DFT results

crystal	experimental value	theory	formation energy [eV/atom]
A15 Mo3Ge	formation enthalpy = -21 kJ/mol	r2SCAN+rVV10	-0.18